DFT results

According to r2SCAN+rVV10, TeS2 (R-3m) has a computed offset of the lowest direct gap above the band gap Eg in a free-standing single layer of 0.72 eV, an IP of the freestanding monolayer of 6.21 eV, a vacuum potential step across an isolated monolayer of 0.00 eV, a computed bulk-to-monolayer band-gap widening of 0.28 eV and an areal magnetization of an isolated monolayer of 0 μB per nm².